{"compound": "InV₇O₁₈", "space_group": "R32", "method": "r2SCAN+U", "G [GPa]": 23, "elastic modulus (E) [GPa]": 58}
{"compound": "CsCo₂As₂", "space_group": "I4/mmm", "method": "DFT-r2SCAN", "G [GPa]": 37, "elastic modulus (E) [GPa]": 91}
{"compound": "Hf₂MoO₆", "space_group": "Pbcn", "method": "r2SCAN+U", "G [GPa]": 82, "elastic modulus (E) [GPa]": 218}
{"compound": "Ti₆PtPb", "space_group": "Pm3̄", "method": "DFT-PBEsol", "G [GPa]": 70, "elastic modulus (E) [GPa]": 180}
{"compound": "FePt₂SbO₈", "space_group": "Cmmm", "method": "r2SCAN+U", "G [GPa]": 85, "elastic modulus (E) [GPa]": 226}
{"compound": "HfZrAl6", "space_group": "P4/mmm", "method": "DFT-PBEsol", "G [GPa]": 89, "elastic modulus (E) [GPa]": 209}
{"compound": "Cs₂HgSbCl₆", "space_group": "Fm3̄m", "method": "r2SCAN+rVV10", "G [GPa]": 8, "elastic modulus (E) [GPa]": 22}
{"compound": "In₃AlS₆", "space_group": "R3", "method": "DFT-r2SCAN", "G [GPa]": 33, "elastic modulus (E) [GPa]": 87}